Calculated properties

According to transition-state theory on optB88-vdW//r²SCAN+rVV10, the reaction O-H* + Ru(EtCp)2 → O-Ru(EtCp)* + EtCpH (Ru(EtCp)2 = bis(ethylcyclopentadienyl)ruthenium) at a full inhibitor layer of aniline (bound by aniline + OH* → C6H6N* + H2O; 4.2 per nm²), less one molecule per cell, on a-HfO2 with an OH site density of 6.7 sites/nm² (10 Pa gas pressure, 1.19 nm² cell) (remark: not checked against measurements; no saddle was found; one patch of a glass that a learned potential made; the products lie above the transition state; with estimated vibrations) has a log₁₀ of the net reaction rate per surface site (s⁻¹) at 150 °C, side reactions ignored of -11.9, a log₁₀ of the net reaction rate per surface site (s⁻¹) at 250 °C, side reactions ignored of -9.0 and a log₁₀ of the net reaction rate per surface site (s⁻¹) at 350 °C, side reactions ignored of -7.0.